{"compound": "TiRh4Zn3", "space_group": "P4/mmm", "method": "DFT (r2SCAN)", "average partial charge on titanium by Bader partitioning [e]": 1.56, "average partial charge on rhodium by Bader partitioning [e]": -0.69, "average partial charge on zinc by Bader partitioning [e]": 0.40}